Simulation summary

1. PPdSr in No. 109: PBEsol bulk elastic modulus 86 GPa